First-principles data

formula, symmetry, theory, atomic volume [Å3/atom]
CaZnO2, I41/amd, DFT (r2SCAN), 11.9